Calculated properties

1. Na2LiAlH6 (space group Fm-3m): DFT-r2SCAN bulk modulus B 37 GPa
2. Zn2GeS4 (space group I-4): DFT-r2SCAN bulk modulus B 51 GPa
3. monoclinic Sc3CO2 (space group C2/m, monoclinic): DFT-r2SCAN bulk modulus B 181 GPa
4. rhombohedral ThLuSe2 (space group R-3m, rhombohedral): DFT-r2SCAN bulk modulus B 91 GPa
5. orthorhombic AlMnTa (space group Cmcm, orthorhombic): DFT-r2SCAN bulk modulus B 147 GPa
6. alpha-ZnP2O6: r²SCAN+rVV10 bulk modulus B 93 GPa
7. monoclinic SbS2 (space group P21, monoclinic): r²SCAN+rVV10 bulk modulus B 20 GPa
8. orthorhombic BiF3: DFT-r2SCAN bulk modulus B 62 GPa
9. tetragonal AlInMgTe4 (space group I-4, tetragonal): r²SCAN+rVV10 bulk modulus B 30 GPa
10. orthorhombic MgLi2H4 (space group Pbam, orthorhombic): r²SCAN+rVV10 bulk modulus B 37 GPa
11. cubic MoMgBa2O6 (space group Fm-3m, cubic): DFT-r2SCAN bulk modulus B 135 GPa
12. Sc2RuAu (space group Fm-3m): DFT-r2SCAN bulk modulus B 137 GPa
13. hexagonal GaMg7 (space group P-6m2, hexagonal): DFT-r2SCAN bulk modulus B 43 GPa
14. tetragonal WY2O6 (space group I-42m, tetragonal): DFT-r2SCAN bulk modulus B 133 GPa
15. rhombohedral MoYN3 (space group R3c, rhombohedral): DFT-r2SCAN bulk modulus B 149 GPa
16. cubic CaF2 (space group Fm-3m, cubic): DFT-r2SCAN bulk modulus B 90 GPa [experimental value: bulk modulus 83 GPa (fluorite)]
17. TaW3 (space group Fm-3m): DFT-r2SCAN bulk modulus B 292 GPa
18. ReFe15 (space group Pm-3m): DFT-r2SCAN bulk modulus B 172 GPa
19. trigonal FeAs2O6 (space group P-31m, trigonal): r²SCAN+U bulk modulus B 163 GPa
20. CsErSe2 (space group R-3m): r²SCAN+rVV10 bulk modulus B 42 GPa
21. orthorhombic AlCd2Ca (space group Cmcm, orthorhombic): DFT-r2SCAN bulk modulus B 52 GPa
22. orthorhombic Fe2Hf3Si3 (space group Cmcm, orthorhombic): DFT-r2SCAN bulk modulus B 159 GPa
23. triclinic LiHC2O2 (space group P-1, triclinic): r²SCAN+rVV10 bulk modulus B 43 GPa
24. orthorhombic RuMoNb3 (space group Cmcm, orthorhombic): r²SCAN+rVV10 bulk modulus B 232 GPa